Computed values

Task: estimate the optB86b-vdW result for FePt2Ni in P4/mmm, tetragonal.
Answer: electronic density of states near the Fermi level (within about 0.4 eV) 1.005 states/eV per atom, degree of spin polarisation around EF -49.89 % and largest on-site spin moment 3.073 Bohr magnetons